Relaxed structures from a DFT study of the reaction SnH4(g) + H* → SnH3* + H2(g) (exchange with a surface group; the two bonds swap partners) at a surface Ge atom on H-covered Ge(001)-2×1

They can include metastable forms and reference structures, such as a clean host or a free molecule. Learned potentials proposed many of the starting structures, and made any amorphous part.

A slab (Ge112H52Sn), relaxed in r2SCAN+rVV10 with the first 64 atoms held:
165
Lattice="16.001 0 0 0 16.001 0 0 0 27.5" pbc="T T F"
H 2 0.829 6
H 6 0.829 6
H 10.001 0.829 6
H 14.001 0.829 6
H 2 3.171 6
H 6 3.171 6
H 10.001 3.171 6
H 14.001 3.171 6
H 2 4.829 6
H 6 4.829 6
H 10.001 4.829 6
H 14.001 4.829 6
H 2 7.171 6
H 6 7.171 6
H 10.001 7.171 6
H 14.001 7.171 6
H 2 8.83 6
H 6 8.83 6
H 10.001 8.83 6
H 14.001 8.83 6
H 2 11.172 6
H 6 11.172 6
H 10.001 11.172 6
H 14.001 11.172 6
H 2 12.83 6
H 6 12.83 6
H 10.001 12.83 6
H 14.001 12.83 6
H 2 15.172 6
H 6 15.172 6
H 10.001 15.172 6
H 14.001 15.172 6
Ge 2 2 7
Ge 6 2 7
Ge 10.001 2 7
Ge 14.001 2 7
Ge 2 6 7
Ge 6 6 7
Ge 10.001 6 7
Ge 14.001 6 7
Ge 2 10.001 7
Ge 6 10.001 7
Ge 10.001 10.001 7
Ge 14.001 10.001 7
Ge 2 14.001 7
Ge 6 14.001 7
Ge 10.001 14.001 7
Ge 14.001 14.001 7
Ge 0 2 8.414
Ge 4 2 8.414
Ge 8.001 2 8.414
Ge 12.001 2 8.414
Ge 0 6 8.414
Ge 4 6 8.414
Ge 8.001 6 8.414
Ge 12.001 6 8.414
Ge 0 10.001 8.414
Ge 4 10.001 8.414
Ge 8.001 10.001 8.414
Ge 12.001 10.001 8.414
Ge 0 14.001 8.414
Ge 4 14.001 8.414
Ge 8.001 14.001 8.414
Ge 12.001 14.001 8.414
Ge 4.032 0 9.823
Ge 7.969 0 9.822
Ge 12.032 0 9.822
Ge 15.97 0 9.822
Ge 4.033 4.001 9.824
Ge 7.968 4.001 9.823
Ge 12.031 4 9.821
Ge 15.971 4 9.821
Ge 4.032 8 9.823
Ge 7.969 8 9.823
Ge 12.031 8 9.822
Ge 15.97 8 9.822
Ge 4.032 12.001 9.822
Ge 7.968 12.001 9.823
Ge 12.031 12.001 9.821
Ge 15.97 12.002 9.821
Ge 2 0 11.148
Ge 10.001 0 11.148
Ge 2.001 4.001 11.149
Ge 10 4.001 11.149
Ge 2.001 7.999 11.15
Ge 10 7.999 11.15
Ge 2.001 12.002 11.148
Ge 10 12.001 11.148
Ge 6 0 11.321
Ge 14.001 0 11.318
Ge 6 4.004 11.325
Ge 14.001 3.998 11.316
Ge 6 7.998 11.324
Ge 14.001 8 11.318
Ge 6 12 11.322
Ge 14.001 12.004 11.315
Ge 1.999 2 12.51
Ge 10.001 2 12.51
Ge 2.002 6 12.515
Ge 9.998 5.999 12.514
Ge 2 10.001 12.51
Ge 10.001 10.001 12.51
Ge 2 14.001 12.512
Ge 10.001 14.001 12.512
Ge 6 2.001 12.783
Ge 14.001 1.999 12.779
Ge 6 6.003 12.794
Ge 14.001 5.997 12.775
Ge 6 9.999 12.785
Ge 14.001 10.005 12.773
Ge 6 14.001 12.784
Ge 14.001 14.001 12.78
Ge 0.116 2 14.069
Ge 3.88 2 14.07
Ge 8.12 2 14.07
Ge 11.884 1.999 14.069
Ge 0.114 5.998 14.065
Ge 3.88 6 14.084
Ge 8.121 6 14.083
Ge 11.887 5.997 14.065
Ge 0.113 10.005 14.063
Ge 3.88 10.002 14.073
Ge 8.121 10.002 14.072
Ge 11.888 10.005 14.064
Ge 0.117 14.001 14.07
Ge 3.881 14.001 14.073
Ge 8.119 14.001 14.072
Ge 11.883 14.001 14.07
Ge 0.751 0 15.331
Ge 3.246 0.001 15.332
Ge 8.755 0.001 15.332
Ge 11.25 0 15.331
Ge 0.747 4 15.331
Ge 3.242 3.996 15.335
Ge 8.759 3.996 15.335
Ge 11.254 3.999 15.33
Ge 0.733 8.003 15.322
Ge 3.224 8.005 15.328
Ge 8.777 8.004 15.327
Ge 11.268 8.002 15.322
Ge 0.749 12 15.33
Ge 3.244 12.001 15.334
Ge 8.756 12.001 15.334
Ge 11.251 12.001 15.331
H 5.992 6.145 16.514
H 0.214 0 16.773
H 3.781 0.003 16.775
H 8.22 0.001 16.775
H 11.786 0.001 16.773
H 0.209 3.999 16.772
H 3.772 3.984 16.779
H 8.229 3.985 16.779
H 11.792 4.001 16.772
H 0.2 8.004 16.765
H 3.727 8.024 16.783
H 8.274 8.022 16.782
H 11.799 8.004 16.765
H 0.212 11.996 16.772
H 3.778 12 16.776
H 8.222 11.999 16.776
H 11.789 11.999 16.772
Sn 5.999 6.477 18.193
H 5.999 8.164 18.448
H 4.606 5.791 18.903
H 7.401 5.793 18.889

A slab (Ge112H52Sn), relaxed in r2SCAN+rVV10 with the first 64 atoms held:
165
Lattice="16.001 0 0 0 16.001 0 0 0 27.5" pbc="T T F"
H 2 0.829 6
H 6 0.829 6
H 10.001 0.829 6
H 14.001 0.829 6
H 2 3.171 6
H 6 3.171 6
H 10.001 3.171 6
H 14.001 3.171 6
H 2 4.829 6
H 6 4.829 6
H 10.001 4.829 6
H 14.001 4.829 6
H 2 7.171 6
H 6 7.171 6
H 10.001 7.171 6
H 14.001 7.171 6
H 2 8.83 6
H 6 8.83 6
H 10.001 8.83 6
H 14.001 8.83 6
H 2 11.172 6
H 6 11.172 6
H 10.001 11.172 6
H 14.001 11.172 6
H 2 12.83 6
H 6 12.83 6
H 10.001 12.83 6
H 14.001 12.83 6
H 2 15.172 6
H 6 15.172 6
H 10.001 15.172 6
H 14.001 15.172 6
Ge 2 2 7
Ge 6 2 7
Ge 10.001 2 7
Ge 14.001 2 7
Ge 2 6 7
Ge 6 6 7
Ge 10.001 6 7
Ge 14.001 6 7
Ge 2 10.001 7
Ge 6 10.001 7
Ge 10.001 10.001 7
Ge 14.001 10.001 7
Ge 2 14.001 7
Ge 6 14.001 7
Ge 10.001 14.001 7
Ge 14.001 14.001 7
Ge 0 2 8.414
Ge 4 2 8.414
Ge 8.001 2 8.414
Ge 12.001 2 8.414
Ge 0 6 8.414
Ge 4 6 8.414
Ge 8.001 6 8.414
Ge 12.001 6 8.414
Ge 0 10.001 8.414
Ge 4 10.001 8.414
Ge 8.001 10.001 8.414
Ge 12.001 10.001 8.414
Ge 0 14.001 8.414
Ge 4 14.001 8.414
Ge 8.001 14.001 8.414
Ge 12.001 14.001 8.414
Ge 4.032 0 9.823
Ge 7.968 0 9.823
Ge 12.031 -0.001 9.821
Ge 15.97 -0.001 9.821
Ge 4.032 4 9.824
Ge 7.969 4.001 9.823
Ge 12.031 4 9.822
Ge 15.97 4 9.822
Ge 4.033 8 9.823
Ge 7.968 8 9.823
Ge 12.031 8.001 9.821
Ge 15.97 8.001 9.821
Ge 4.032 12.001 9.822
Ge 7.969 12.001 9.822
Ge 12.032 12.001 9.822
Ge 15.97 12.001 9.822
Ge 2 -0.001 11.147
Ge 10 0 11.148
Ge 2 4.001 11.15
Ge 2.001 8.001 11.148
Ge 10 8 11.149
Ge 2 12.001 11.148
Ge 10.001 12.001 11.149
Ge 10 4.001 11.15
Ge 6.001 0.001 11.322
Ge 6.001 4.002 11.324
Ge 14.001 4 11.318
Ge 6.001 7.997 11.325
Ge 14.001 8.003 11.316
Ge 6.001 12 11.321
Ge 14.001 12.001 11.319
Ge 14.001 15.998 11.315
Ge 1.999 1.999 12.51
Ge 10 1.999 12.511
Ge 2.002 6.002 12.513
Ge 9.998 6.001 12.514
Ge 1.999 10.001 12.51
Ge 10.001 10.001 12.511
Ge 2 14.001 12.512
Ge 10.001 14.001 12.512
Ge 6.001 2.002 12.785
Ge 14.001 1.996 12.774
Ge 6.002 5.998 12.793
Ge 14.001 6.004 12.775
Ge 6.001 10 12.783
Ge 14.001 10.001 12.779
Ge 6.001 14.001 12.784
Ge 14.001 14.001 12.78
Ge 0.113 1.996 14.065
Ge 3.88 1.996 14.071
Ge 8.121 1.999 14.076
Ge 11.888 1.995 14.064
Ge 0.114 6.004 14.064
Ge 3.881 6.001 14.081
Ge 8.122 6 14.084
Ge 11.888 6.003 14.064
Ge 0.117 10.002 14.069
Ge 3.881 10.001 14.07
Ge 8.12 10 14.071
Ge 11.884 10.001 14.07
Ge 0.118 14.001 14.07
Ge 3.882 14.001 14.072
Ge 8.119 14.001 14.073
Ge 11.883 14 14.07
Ge 0.749 -0.001 15.331
Ge 3.245 -0.001 15.335
Ge 8.756 -0.001 15.335
Ge 11.252 0 15.331
Ge 0.734 4 15.321
Ge 3.224 3.996 15.323
Ge 8.779 3.997 15.33
Ge 11.27 3.999 15.321
Ge 0.747 8.001 15.331
Ge 3.242 8.004 15.334
Ge 8.76 8.004 15.335
Ge 11.254 8.001 15.33
Ge 0.751 12.001 15.331
Ge 3.246 12 15.332
Ge 8.754 12 15.332
Ge 11.25 12 15.332
H 5.983 5.879 16.499
H 0.211 0 16.773
H 3.781 0.002 16.777
H 11.79 0.002 16.772
H 0.21 4.002 16.768
H 3.726 3.983 16.778
H 8.282 3.98 16.786
H 11.799 4 16.765
H 0.209 7.999 16.772
H 3.774 8.019 16.777
H 8.231 8.013 16.779
H 11.79 8 16.772
H 0.215 12 16.773
H 3.782 12 16.774
H 8.219 11.998 16.775
H 11.786 12.001 16.773
H 8.222 15.999 16.778
Sn 5.945 5.496 18.168
H 6.042 3.805 18.369
H 4.485 6.067 18.843
H 7.276 6.24 18.938

A slab (Ge112H52Sn), relaxed in r2SCAN+rVV10 with the first 64 atoms held:
165
Lattice="16.001 0 0 0 16.001 0 0 0 27.5" pbc="T T F"
H 2 0.829 6
H 6 0.829 6
H 10.001 0.829 6
H 14.001 0.829 6
H 2 3.171 6
H 6 3.171 6
H 10.001 3.171 6
H 14.001 3.171 6
H 2 4.829 6
H 6 4.829 6
H 10.001 4.829 6
H 14.001 4.829 6
H 2 7.171 6
H 6 7.171 6
H 10.001 7.171 6
H 14.001 7.171 6
H 2 8.83 6
H 6 8.83 6
H 10.001 8.83 6
H 14.001 8.83 6
H 2 11.172 6
H 6 11.172 6
H 10.001 11.172 6
H 14.001 11.172 6
H 2 12.83 6
H 6 12.83 6
H 10.001 12.83 6
H 14.001 12.83 6
H 2 15.172 6
H 6 15.172 6
H 10.001 15.172 6
H 14.001 15.172 6
Ge 2 2 7
Ge 6 2 7
Ge 10.001 2 7
Ge 14.001 2 7
Ge 2 6 7
Ge 6 6 7
Ge 10.001 6 7
Ge 14.001 6 7
Ge 2 10.001 7
Ge 6 10.001 7
Ge 10.001 10.001 7
Ge 14.001 10.001 7
Ge 2 14.001 7
Ge 6 14.001 7
Ge 10.001 14.001 7
Ge 14.001 14.001 7
Ge 0 2 8.414
Ge 4 2 8.414
Ge 8.001 2 8.414
Ge 12.001 2 8.414
Ge 0 6 8.414
Ge 4 6 8.414
Ge 8.001 6 8.414
Ge 12.001 6 8.414
Ge 0 10.001 8.414
Ge 4 10.001 8.414
Ge 8.001 10.001 8.414
Ge 12.001 10.001 8.414
Ge 0 14.001 8.414
Ge 4 14.001 8.414
Ge 8.001 14.001 8.414
Ge 12.001 14.001 8.414
Ge 4.031 0 9.822
Ge 7.968 0 9.821
Ge 12.034 -0.001 9.821
Ge 15.971 0 9.822
Ge 4.032 4.001 9.823
Ge 7.97 4.001 9.824
Ge 12.031 4.001 9.824
Ge 15.969 4.001 9.823
Ge 4.032 8 9.823
Ge 7.97 8 9.824
Ge 12.031 7.999 9.824
Ge 15.969 8 9.823
Ge 4.031 12.001 9.821
Ge 7.968 12.001 9.821
Ge 12.034 12.001 9.821
Ge 15.971 12.001 9.822
Ge 2 0 11.149
Ge 2 4.001 11.149
Ge 2 8 11.149
Ge 2 12 11.149
Ge 10.001 12.002 11.144
Ge 10.001 15.999 11.143
Ge 10 4.004 11.153
Ge 10 7.997 11.153
Ge 5.999 -0.001 11.318
Ge 14.002 -0.001 11.318
Ge 6.001 4.002 11.322
Ge 14 4.002 11.322
Ge 6.001 7.999 11.322
Ge 14 7.999 11.322
Ge 5.999 12.001 11.318
Ge 14.002 12.001 11.318
Ge 2 2 12.512
Ge 10.002 1.997 12.504
Ge 2 6 12.513
Ge 9.999 6 12.527
Ge 2 10 12.512
Ge 10.002 10.003 12.505
Ge 2 14.001 12.512
Ge 10.001 14.001 12.508
Ge 5.998 1.999 12.779
Ge 14.002 1.999 12.779
Ge 6.003 6 12.79
Ge 13.998 6 12.788
Ge 5.999 10.002 12.779
Ge 14.002 10.002 12.779
Ge 6 14.001 12.781
Ge 14.002 14.001 12.78
Ge 0.118 2 14.071
Ge 3.882 2 14.072
Ge 8.119 1.995 14.06
Ge 11.883 1.997 14.062
Ge 0.118 6 14.073
Ge 3.881 6 14.073
Ge 8.117 6 14.093
Ge 11.882 6 14.089
Ge 0.118 10.001 14.071
Ge 3.882 10 14.072
Ge 8.119 10.006 14.061
Ge 11.883 10.003 14.063
Ge 0.118 14.001 14.071
Ge 3.882 14.001 14.071
Ge 8.119 14 14.069
Ge 11.883 14.001 14.067
Ge 0.752 0 15.332
Ge 3.248 0 15.332
Ge 8.754 0 15.327
Ge 11.249 0 15.327
Ge 0.752 4 15.333
Ge 3.248 4 15.334
Ge 8.754 3.983 15.333
Ge 11.251 3.986 15.337
Ge 0.752 8.001 15.333
Ge 3.248 8.001 15.334
Ge 8.754 8.017 15.335
Ge 11.251 8.013 15.337
Ge 0.752 12.001 15.332
Ge 3.248 12.001 15.332
Ge 8.754 12 15.328
Ge 11.249 12.001 15.327
H 0.217 -0.001 16.774
H 3.783 0 16.774
H 8.216 0.002 16.769
H 11.786 0.002 16.769
H 8.203 3.944 16.771
H 0.216 3.998 16.775
H 3.783 4 16.776
H 11.796 3.958 16.775
H 0.216 8.001 16.775
H 3.783 8.002 16.776
H 11.797 8.042 16.775
H 8.203 8.055 16.772
H 0.217 12 16.774
H 3.783 12.002 16.775
H 8.218 11.995 16.77
H 11.787 12.002 16.768
H 10.055 6.01 17.478
H 7.76 6.001 19.052
Sn 9.465 5.966 19.08
H 10.005 4.532 19.831
H 10.06 7.322 19.928

A slab (Ge112H50Sn), relaxed in r2SCAN+rVV10 with the first 64 atoms held:
163
Lattice="16.001 0 0 0 16.001 0 0 0 27.5" pbc="T T F"
H 2 0.829 6
H 6 0.829 6
H 10.001 0.829 6
H 14.001 0.829 6
H 2 3.171 6
H 6 3.171 6
H 10.001 3.171 6
H 14.001 3.171 6
H 2 4.829 6
H 6 4.829 6
H 10.001 4.829 6
H 14.001 4.829 6
H 2 7.171 6
H 6 7.171 6
H 10.001 7.171 6
H 14.001 7.171 6
H 2 8.83 6
H 6 8.83 6
H 10.001 8.83 6
H 14.001 8.83 6
H 2 11.172 6
H 6 11.172 6
H 10.001 11.172 6
H 14.001 11.172 6
H 2 12.83 6
H 6 12.83 6
H 10.001 12.83 6
H 14.001 12.83 6
H 2 15.172 6
H 6 15.172 6
H 10.001 15.172 6
H 14.001 15.172 6
Ge 2 2 7
Ge 6 2 7
Ge 10.001 2 7
Ge 14.001 2 7
Ge 2 6 7
Ge 6 6 7
Ge 10.001 6 7
Ge 14.001 6 7
Ge 2 10.001 7
Ge 6 10.001 7
Ge 10.001 10.001 7
Ge 14.001 10.001 7
Ge 2 14.001 7
Ge 6 14.001 7
Ge 10.001 14.001 7
Ge 14.001 14.001 7
Ge 0 2 8.414
Ge 4 2 8.414
Ge 8.001 2 8.414
Ge 12.001 2 8.414
Ge 0 6 8.414
Ge 4 6 8.414
Ge 8.001 6 8.414
Ge 12.001 6 8.414
Ge 0 10.001 8.414
Ge 4 10.001 8.414
Ge 8.001 10.001 8.414
Ge 12.001 10.001 8.414
Ge 0 14.001 8.414
Ge 4 14.001 8.414
Ge 8.001 14.001 8.414
Ge 12.001 14.001 8.414
Ge 4.031 0 9.823
Ge 7.969 0 9.823
Ge 12.032 0 9.823
Ge 15.969 0 9.823
Ge 4.031 4 9.822
Ge 7.969 4 9.823
Ge 12.031 4 9.822
Ge 15.969 4.001 9.823
Ge 4.03 8 9.822
Ge 7.969 8 9.822
Ge 12.033 8 9.821
Ge 15.97 8.001 9.823
Ge 4.032 12.001 9.822
Ge 7.969 12.001 9.822
Ge 12.035 12.002 9.82
Ge 15.971 12.001 9.823
Ge 2 -0.001 11.15
Ge 10 0 11.15
Ge 2 4 11.149
Ge 10 4 11.149
Ge 2 8.001 11.149
Ge 10.001 8 11.146
Ge 2.001 12 11.15
Ge 10.004 12.005 11.145
Ge 6 0 11.32
Ge 14 0 11.321
Ge 6 4 11.32
Ge 14 4 11.321
Ge 5.999 8 11.318
Ge 14 8.001 11.32
Ge 6 12.001 11.32
Ge 14.001 12.001 11.32
Ge 1.999 2 12.512
Ge 9.999 2.001 12.513
Ge 1.999 6 12.512
Ge 10 6.002 12.511
Ge 2.002 10 12.513
Ge 10.008 10.003 12.502
Ge 2 14 12.513
Ge 10 14.001 12.513
Ge 5.999 2 12.782
Ge 13.999 2 12.783
Ge 5.997 6.001 12.781
Ge 13.998 6.001 12.782
Ge 5.998 10 12.779
Ge 14.001 10.001 12.783
Ge 6 14.001 12.782
Ge 13.999 14 12.784
Ge 0.117 2 14.071
Ge 3.881 2 14.071
Ge 8.117 2.001 14.072
Ge 11.88 2 14.072
Ge 0.116 5.999 14.07
Ge 3.881 6 14.072
Ge 8.116 6.005 14.069
Ge 11.88 6 14.073
Ge 0.118 10.001 14.071
Ge 3.884 10 14.075
Ge 8.125 9.996 14.05
Ge 11.881 10.002 14.071
Ge 0.118 14 14.073
Ge 3.882 14 14.072
Ge 8.117 14 14.072
Ge 11.881 14 14.073
Ge 0.752 0 15.333
Ge 3.248 0 15.333
Ge 8.75 -0.001 15.334
Ge 11.246 0 15.333
Ge 0.751 4 15.332
Ge 3.246 4 15.333
Ge 8.748 4.003 15.332
Ge 11.244 4 15.332
Ge 0.75 8 15.331
Ge 3.245 8 15.334
Ge 8.736 8.007 15.35
Ge 11.238 8.001 15.33
Ge 0.753 12 15.334
Ge 3.249 12 15.334
Ge 8.747 11.992 15.324
Ge 11.242 12 15.333
H 0.216 0 16.775
H 3.783 0.001 16.775
H 8.214 -0.001 16.775
H 11.781 0.001 16.776
H 0.214 4.001 16.774
H 3.782 4.001 16.775
H 8.215 4.001 16.775
H 11.779 4.002 16.775
H 0.215 7.999 16.773
H 3.773 7.996 16.778
H 11.771 8.005 16.775
H 0.217 11.999 16.776
H 3.785 12.001 16.777
H 8.208 11.981 16.766
H 11.775 11.998 16.777
H 6.266 9.009 17.703
Sn 7.752 8.157 17.761
H 7.465 6.603 18.418
H 8.827 9 18.792
